* Cl-terminated Si(100)-(2×1) (one Cl per dimer atom), recoil ejection of SiCl from the surface, kick along the outward normal to the group SiCl as a whole, which has 3 Si-Si bonds to the surface and whose Si lies 1.94 Å below the highest atom, 1.18 nm² cell at 0 K: PBEsol on r2SCAN geometries (remark: the same calculation in r2SCAN missed its lab check on differences between elements' cohesive energies) unrelaxed binding energy of SiCl (cost of removal as a neutral unit, all atoms fixed) 6.16 eV